Simulation summary

| formula | space group | case | method | electron work function [eV] |
|---|---|---|---|---|
| orthorhombic Au4Si | C2221 | (0 0 1) face, film thickness 3.9 Å | DFT-PBEsol | 4.89 |
| In2S2Se | - | substitutional Sb on the Se site (Sb_Se) in a sheet, 11.1% Sb-doped | DFT-r2SCAN | 6.16 |